First-principles data

Formula & Case & Functional & Remark & Result \\
\hline
OH-terminated amorphous SiO$_{2}$ (4.1 OH nm⁻²) & (cyclopentadienyl)tris(dimethylamido)hafnium adsorbed on a full inhibitor layer of methanesulfonic acid (bound by MeSO3H + OH* → CH3SO3* + H2O; 3.4 per nm²), less one molecule per cell,, 1.45 nm² cell & transition-state theory on ωB97M-V//r2SCAN+rVV10 & not checked against measurements; one patch of a glass that a learned potential made; the slab has a lower form; with estimated vibrations & Arrhenius activation energy E$_{a}$,des for desorption of the intact molecule, T = 250 °C 0.70 eV; log10 of the rate coefficient for molecular desorption in s⁻¹ at 150 °C 10.8; log10 of the rate coefficient for molecular desorption in s⁻¹ at 250 °C 12.4 \\
gaseous HfCp & name: (cyclopentadienyl)hafnium & B2GP-PLYP-D3(BJ)//ωB97X-D3(BJ) & not checked against measurements; spin-contaminated; a ground state's spin is unsure & adiabatic ionization potential 5.93 eV \\
bare (110) face of tungsten & reaction [C2H5O]* + HfI4 → I* + [C2H5O]HfI3 at a full inhibitor layer of ethanol (bound by EtOH → C2H5O* + ½ H2; 6.7 per nm²), 1.48 nm² cell & optB88-vdW//r2SCAN+rVV10 & not checked against measurements; a lower path may exist; from a constrained structure, not a true saddle & E$_{TS}$ relative to the separated reactants 0.13 eV; ΔE‡ (from the adsorbed state) 0.89 eV \\
amorphous Al2O3 with 7.2 OH per nm² & intact adsorbed SiI4, coverage 0.90 per nm² & r2SCAN on r2SCAN+rVV10 geometries & one small patch, and a learned potential made the glass; the surface is metastable, as it has a lower form; at best metastable, as a reacted form is lower & change in vacuum level on adsorption (after minus before) 1.45 eV \\